Relaxed structures from a DFT study of Fe on Ga's site next to Sn on Ga's site in GaN (P63mc)

They can include metastable forms and reference structures, such as a clean host or a free molecule. Learned potentials proposed many of the starting structures, and made any amorphous part.

A periodic cell (FeGa76N78Sn, net moment 4 μB), relaxed in HSE06:
156
Lattice="11.1438 -2.7574 5.1846 -1.592 -8.2721 10.3692 6.3679 -5.5148 -10.3692" pbc="T T T"
N 7.957 -6.446 -8.402
Ga 6.366 -7.359 -7.772
N 9.549 -7.354 -5.822
N 12.717 -7.36 -5.828
N 6.366 -7.349 -5.821
N 4.774 -4.599 -5.811
Ga 6.376 -9.191 -5.192
Ga 9.551 -9.192 -5.18
Ga 4.775 -6.439 -5.178
Ga 7.959 -6.437 -5.181
Ga 11.133 -6.434 -5.183
N 6.378 -9.181 -3.238
N 9.568 -9.167 -3.229
N 12.74 -9.188 -3.232
N 15.919 -9.191 -3.233
N 4.78 -6.437 -3.228
N 7.964 -6.429 -3.23
N 11.149 -6.427 -3.233
N 3.194 -3.697 -3.228
N 6.371 -3.676 -3.231
Ga 4.77 -10.091 -2.654
Ga 7.976 -10.104 -2.598
Ga 11.145 -10.11 -2.596
Ga 14.324 -10.114 -2.592
Ga 12.73 -7.353 -2.59
Ga 15.891 -7.369 -2.562
Ga 6.374 -7.35 -2.597
Ga 9.558 -7.343 -2.591
Ga 4.782 -4.6 -2.593
Ga 7.963 -4.592 -2.594
N 4.778 -10.023 -0.671
N 11.14 -4.601 -0.651
N 6.469 -12.925 -0.589
N 7.964 -10.11 -0.633
N 11.148 -10.109 -0.64
N 14.328 -10.105 -0.641
N 9.553 -7.351 -0.638
N 3.179 -7.334 -0.641
N 6.375 -7.339 -0.641
N 12.737 -7.349 -0.639
N 4.784 -4.6 -0.64
N 7.961 -4.593 -0.641
N 3.201 -1.859 -0.64
Sn 4.8 -11.963 -0.04
Ga 8.013 -11.952 0.009
Ga 11.161 -11.948 -0.001
Ga 14.332 -11.944 -0.007
Ga 6.403 -9.156 0.002
Ga 9.559 -9.189 -0.001
Ga 12.736 -9.187 -0.001
Ga 4.78 -6.43 -0.001
Ga 7.968 -6.425 -0.001
Ga 11.143 -6.431 0.004
Ga 14.325 -6.431 0.01
Ga 3.192 -3.688 -0.003
Ga 6.371 -3.677 -0.003
Ga 1.618 -0.964 0.008
N 14.312 -11.922 1.947
N 3.185 -9.192 1.947
N 9.543 -3.689 1.946
N 9.541 -14.706 1.952
N 4.769 -11.946 2.028
N 7.968 -11.947 1.969
N 11.145 -11.947 1.955
N 6.366 -9.195 1.954
N 9.547 -9.198 1.954
N 12.73 -9.186 1.952
N 11.128 -6.455 1.955
N 1.59 -6.434 1.953
N 4.776 -6.438 1.951
N 7.956 -6.44 1.953
N 3.186 -3.682 1.95
N 6.363 -3.681 1.952
Ga 6.397 -12.888 2.613
Ga 9.56 -12.87 2.596
Ga 12.737 -12.867 2.581
Ga 4.774 -10.08 2.624
Ga 7.963 -10.112 2.6
Ga 11.143 -10.109 2.59
Ga 14.322 -10.095 2.588
Ga 6.367 -7.351 2.594
Ga 9.546 -7.362 2.592
Ga 3.182 -7.348 2.592
Ga 12.732 -7.348 2.588
Ga 1.593 -4.594 2.589
Ga 4.774 -4.6 2.593
Ga 7.954 -4.601 2.585
Ga 11.143 -4.609 2.584
Ga 3.184 -1.848 2.596
Ga 6.352 -1.842 2.585
N 14.252 -15.669 4.513
N 9.555 -12.868 4.549
N 12.739 -12.869 4.543
N 1.601 -10.116 4.537
N 11.144 -10.11 4.545
N 3.191 -7.357 4.536
N 6.367 -7.359 4.545
N 9.55 -7.357 4.547
N 12.735 -7.349 4.545
N 1.596 -4.587 4.534
N 4.773 -4.6 4.546
N 7.945 -4.61 4.542
N 11.142 -4.597 4.549
N 6.372 -12.869 4.555
N 4.777 -10.107 4.56
N 7.96 -10.11 4.551
Ga 12.688 -14.703 5.185
Ga 4.777 -11.95 5.189
Ga 7.964 -11.947 5.188
Ga 11.142 -11.944 5.185
Ga 14.302 -11.91 5.184
Ga 3.177 -9.187 5.192
Ga 6.371 -9.191 5.194
Ga 9.553 -9.193 5.189
Ga 12.728 -9.181 5.186
Ga 1.606 -6.424 5.19
Ga 4.775 -6.438 5.188
Ga 7.955 -6.446 5.185
Ga 11.142 -6.438 5.183
Ga 6.359 -3.683 5.185
Ga 9.533 -3.724 5.185
N 12.735 -14.707 7.134
N 7.963 -11.947 7.137
N 11.149 -11.946 7.137
N 3.183 -9.19 7.141
N 6.371 -9.192 7.143
N 9.555 -9.193 7.141
N 1.687 -6.369 7.108
N 4.802 -6.433 7.137
N 7.969 -6.435 7.137
N 11.144 -6.434 7.135
Fe 0.067 -7.39 7.684
Ga 9.555 -12.864 7.774
Ga 12.735 -12.867 7.778
Ga 1.586 -10.121 7.77
Ga 4.773 -10.108 7.775
Ga 7.963 -10.111 7.78
Ga 11.145 -10.109 7.791
Ga 6.378 -7.353 7.777
Ga 9.557 -7.355 7.778
Ga 3.194 -7.341 7.769
N 4.778 -10.114 9.727
N 7.958 -10.113 9.728
N 11.147 -10.111 9.743
N 3.214 -7.357 9.73
N 6.379 -7.353 9.729
N 9.557 -7.346 9.727
Ga 7.964 -11.952 10.36
Ga 11.143 -11.963 10.374
Ga 3.189 -9.194 10.364
Ga 6.366 -9.192 10.36
Ga 9.547 -9.187 10.386
N 11.133 -12.061 12.292
N 6.335 -9.189 12.314
N 9.477 -9.148 12.316
Ga 7.938 -10.112 12.899

A periodic cell (FeGa76N78Sn, charge +1, net moment 5 μB), relaxed in HSE06:
156
Lattice="11.1438 -2.7574 5.1846 -1.592 -8.2721 10.3692 6.3679 -5.5148 -10.3692" pbc="T T T"
N 7.958 -6.439 -8.4
Ga 6.362 -7.355 -7.768
N 6.367 -7.353 -5.818
N 9.552 -7.35 -5.82
N 12.73 -7.353 -5.824
N 4.776 -4.6 -5.818
Ga 6.37 -9.188 -5.189
Ga 9.56 -9.185 -5.189
Ga 4.774 -6.437 -5.181
Ga 7.96 -6.434 -5.182
Ga 11.142 -6.433 -5.183
N 6.37 -9.197 -3.231
N 9.566 -9.179 -3.234
N 12.74 -9.189 -3.233
N 15.921 -9.192 -3.23
N 4.775 -6.442 -3.229
N 7.96 -6.435 -3.229
N 11.147 -6.432 -3.231
N 3.187 -3.697 -3.233
N 6.366 -3.678 -3.231
Ga 4.753 -10.057 -2.59
Ga 7.984 -10.061 -2.586
Ga 11.154 -10.105 -2.592
Ga 14.327 -10.109 -2.593
Ga 12.735 -7.353 -2.593
Ga 15.911 -7.359 -2.582
Ga 6.37 -7.349 -2.591
Ga 9.557 -7.342 -2.593
Ga 4.783 -4.608 -2.593
Ga 7.959 -4.596 -2.594
N 6.387 -12.879 -0.564
N 4.775 -10.094 -0.644
N 7.961 -10.112 -0.638
N 11.144 -10.11 -0.639
N 14.326 -10.107 -0.64
N 6.371 -7.353 -0.638
N 9.55 -7.355 -0.639
N 12.735 -7.353 -0.639
N 3.181 -7.348 -0.636
N 4.779 -4.599 -0.64
N 7.959 -4.596 -0.639
N 11.136 -4.603 -0.645
N 3.185 -1.843 -0.639
Fe 4.744 -11.931 0.035
Ga 7.998 -11.931 0.039
Ga 11.152 -11.944 0.004
Ga 14.322 -11.94 -0.005
Ga 6.371 -9.185 0.007
Ga 9.557 -9.188 0.004
Ga 12.735 -9.19 0
Ga 4.778 -6.436 -0.001
Ga 7.961 -6.433 0
Ga 11.141 -6.443 -0.005
Ga 14.329 -6.444 -0.002
Ga 3.189 -3.688 0.002
Ga 6.367 -3.678 -0.002
Ga 9.547 -3.679 -0.007
Ga 1.594 -0.963 0.037
N 14.311 -11.936 1.95
N 9.544 -14.703 1.955
N 4.771 -11.947 1.981
N 7.962 -11.948 1.972
N 11.138 -11.947 1.956
N 3.186 -9.191 1.953
N 6.368 -9.193 1.957
N 9.548 -9.198 1.955
N 12.729 -9.193 1.954
N 11.137 -6.453 1.951
N 1.592 -6.433 1.962
N 4.779 -6.434 1.951
N 7.961 -6.435 1.953
N 3.187 -3.675 1.953
N 6.367 -3.675 1.952
N 9.553 -3.677 1.951
Ga 6.37 -12.871 2.604
Ga 9.555 -12.869 2.604
Ga 12.726 -12.863 2.595
Ga 4.776 -10.101 2.603
Ga 7.958 -10.107 2.604
Ga 11.14 -10.111 2.597
Ga 14.319 -10.1 2.595
Ga 3.191 -7.353 2.583
Ga 6.369 -7.352 2.591
Ga 9.543 -7.364 2.594
Ga 12.733 -7.362 2.595
Ga 1.594 -4.588 2.584
Ga 4.778 -4.597 2.59
Ga 7.952 -4.6 2.591
Ga 11.109 -4.64 2.597
Ga 3.186 -1.841 2.601
Ga 6.353 -1.84 2.593
N 14.312 -15.632 4.539
N 12.734 -12.867 4.548
N 1.601 -10.118 4.54
N 3.195 -7.356 4.539
N 6.371 -7.354 4.544
N 9.552 -7.355 4.548
N 12.736 -7.352 4.548
N 1.596 -4.584 4.539
N 4.778 -4.595 4.544
N 7.96 -4.598 4.544
N 11.144 -4.595 4.545
N 6.369 -12.869 4.552
N 9.553 -12.867 4.553
N 4.777 -10.109 4.553
N 7.96 -10.109 4.554
N 11.143 -10.109 4.551
Ga 1.618 -6.419 5.132
Ga 12.722 -14.704 5.187
Ga 4.776 -11.95 5.183
Ga 7.959 -11.949 5.186
Ga 11.142 -11.946 5.189
Ga 14.319 -11.94 5.187
Ga 3.186 -9.192 5.182
Ga 6.368 -9.189 5.186
Ga 9.552 -9.192 5.189
Ga 12.733 -9.19 5.188
Ga 4.787 -6.431 5.178
Ga 7.96 -6.435 5.182
Ga 11.141 -6.441 5.185
Ga 6.369 -3.676 5.183
Ga 9.546 -3.682 5.19
N 12.736 -14.708 7.138
N 7.957 -11.95 7.138
N 11.145 -11.947 7.148
N 3.179 -9.19 7.14
N 6.365 -9.189 7.139
N 9.552 -9.191 7.148
N 1.669 -6.391 7.107
N 4.794 -6.428 7.134
N 7.964 -6.431 7.135
N 11.145 -6.431 7.136
Ga 9.548 -12.869 7.768
Ga 12.742 -12.872 7.769
Ga 1.624 -10.156 7.783
Ga 4.78 -10.116 7.775
Ga 7.954 -10.113 7.767
Ga 11.145 -10.109 7.776
Sn 0.002 -7.355 7.763
Ga 3.24 -7.359 7.783
Ga 6.381 -7.352 7.775
Ga 9.553 -7.346 7.768
N 4.77 -10.111 9.728
N 7.948 -10.113 9.724
N 3.189 -7.352 9.731
N 6.369 -7.352 9.729
N 9.551 -7.342 9.725
N 11.144 -10.11 9.757
Ga 11.144 -11.979 10.317
Ga 9.526 -9.177 10.317
Ga 3.185 -9.193 10.374
Ga 6.357 -9.189 10.362
N 11.143 -12.038 12.291
N 6.346 -9.185 12.317
N 9.475 -9.148 12.293
Ga 7.9 -10.118 12.963

A periodic cell (FeGa76N78Sn, net moment 4 μB), relaxed in HSE06:
156
Lattice="11.1438 -2.7574 5.1846 -1.592 -8.2721 10.3692 6.3679 -5.5148 -10.3692" pbc="T T T"
N 7.96 -6.441 -8.396
Ga 6.362 -7.348 -7.772
N 6.366 -7.352 -5.819
N 9.55 -7.353 -5.819
N 12.718 -7.354 -5.826
N 4.769 -4.605 -5.807
Ga 6.37 -9.186 -5.189
Ga 4.773 -6.437 -5.18
Ga 7.959 -6.435 -5.181
Ga 11.141 -6.434 -5.185
N 6.375 -9.194 -3.238
N 9.567 -9.18 -3.234
N 12.74 -9.189 -3.235
N 15.92 -9.19 -3.231
N 4.776 -6.445 -3.226
N 7.961 -6.437 -3.227
N 11.147 -6.433 -3.232
N 3.186 -3.696 -3.231
N 6.366 -3.679 -3.235
Ga 4.755 -10.052 -2.568
Ga 7.98 -10.064 -2.584
Ga 11.155 -10.105 -2.593
Ga 14.333 -10.105 -2.597
Ga 6.371 -7.352 -2.586
Ga 12.742 -7.351 -2.598
Ga 9.558 -7.344 -2.592
Ga 15.932 -7.345 -2.587
Ga 4.784 -4.608 -2.595
Ga 7.958 -4.596 -2.598
N 4.777 -10.017 -0.659
N 11.139 -4.604 -0.65
N 6.437 -12.923 -0.575
N 7.963 -10.114 -0.638
N 11.146 -10.109 -0.639
N 14.326 -10.108 -0.642
N 9.553 -7.355 -0.639
N 12.735 -7.353 -0.641
N 3.172 -7.333 -0.635
N 6.382 -7.34 -0.637
N 4.782 -4.601 -0.641
N 7.962 -4.592 -0.644
N 3.192 -1.859 -0.637
Fe 4.709 -11.932 0.032
Ga 7.982 -11.944 0.034
Ga 11.155 -11.945 0.005
Ga 14.325 -11.941 -0.005
Ga 3.19 -9.182 -0.003
Ga 6.36 -9.186 0.002
Ga 9.553 -9.192 0.003
Ga 12.737 -9.19 -0.001
Ga 4.78 -6.439 -0.005
Ga 7.964 -6.429 -0.001
Ga 11.143 -6.443 -0.006
Ga 14.33 -6.444 -0.002
Ga 3.192 -3.692 0.001
Ga 6.369 -3.678 -0.004
Ga 9.551 -3.679 -0.012
Ga 1.599 -0.956 0.034
N 14.31 -11.934 1.942
N 11.138 -6.454 1.95
N 9.553 -3.685 1.937
N 9.543 -14.704 1.952
N 7.967 -11.949 1.973
N 11.142 -11.947 1.956
N 3.186 -9.186 1.956
N 6.371 -9.188 1.959
N 9.549 -9.198 1.955
N 12.73 -9.192 1.952
N 1.59 -6.43 1.962
N 4.78 -6.433 1.951
N 7.962 -6.435 1.953
N 3.188 -3.677 1.953
N 6.369 -3.676 1.95
N 4.78 -11.938 2.063
Ga 6.358 -12.859 2.601
Ga 9.554 -12.869 2.601
Ga 12.731 -12.865 2.595
Ga 4.778 -10.112 2.607
Ga 7.954 -10.11 2.599
Ga 11.141 -10.112 2.596
Ga 14.319 -10.104 2.599
Ga 3.191 -7.355 2.581
Ga 6.37 -7.355 2.589
Ga 9.544 -7.365 2.593
Ga 12.733 -7.362 2.596
Ga 1.594 -4.587 2.583
Ga 4.779 -4.598 2.589
Ga 7.955 -4.6 2.592
Ga 11.111 -4.637 2.596
Ga 3.183 -1.839 2.599
Ga 6.355 -1.837 2.592
N 14.252 -15.681 4.501
N 12.736 -12.868 4.547
N 1.601 -10.119 4.539
N 3.193 -7.354 4.539
N 6.369 -7.357 4.544
N 9.552 -7.359 4.547
N 12.733 -7.351 4.549
N 1.595 -4.584 4.536
N 4.776 -4.597 4.544
N 7.951 -4.615 4.543
N 11.144 -4.6 4.543
N 6.378 -12.874 4.565
N 9.556 -12.867 4.553
N 4.775 -10.099 4.569
N 7.959 -10.11 4.554
N 11.142 -10.111 4.551
Ga 1.616 -6.418 5.134
Ga 12.737 -14.718 5.176
Ga 4.776 -11.951 5.17
Ga 7.961 -11.951 5.186
Ga 11.149 -11.951 5.186
Ga 3.185 -9.191 5.184
Ga 6.367 -9.191 5.188
Ga 9.551 -9.195 5.187
Ga 12.73 -9.187 5.188
Ga 4.785 -6.433 5.177
Ga 7.958 -6.44 5.181
Ga 11.14 -6.436 5.184
Ga 3.192 -3.672 5.18
Ga 6.371 -3.676 5.178
Ga 9.54 -3.677 5.181
N 12.737 -14.709 7.135
N 7.961 -11.949 7.14
N 11.147 -11.947 7.145
N 3.176 -9.188 7.143
N 6.367 -9.189 7.142
N 9.553 -9.191 7.145
N 1.668 -6.389 7.101
N 4.794 -6.428 7.133
N 7.965 -6.432 7.135
N 11.145 -6.43 7.136
Ga 9.551 -12.87 7.765
Ga 12.748 -12.874 7.763
Ga 1.618 -10.154 7.787
Ga 4.778 -10.116 7.771
Ga 7.956 -10.112 7.768
Ga 11.145 -10.11 7.775
Sn -0.001 -7.353 7.784
Ga 3.234 -7.355 7.787
Ga 6.381 -7.351 7.774
Ga 9.554 -7.346 7.767
N 4.772 -10.112 9.724
N 7.952 -10.111 9.722
N 3.201 -7.351 9.732
N 6.372 -7.35 9.725
N 9.552 -7.342 9.722
N 11.144 -10.11 9.752
Ga 11.146 -11.978 10.318
Ga 9.529 -9.175 10.327
Ga 3.183 -9.193 10.37
Ga 6.357 -9.188 10.358
N 11.142 -12.038 12.284
N 6.34 -9.182 12.304
N 9.474 -9.147 12.293
Ga 7.893 -10.124 12.964
